First-principles data

Co diffusion along the Σ5 (001) twist grain boundary in fcc Cu by RPBE (remark: the same calculation in r2SCAN missed its lab check) -> segregation energy from its most stable site in bulk Cu (negative if bound) 0.07 eV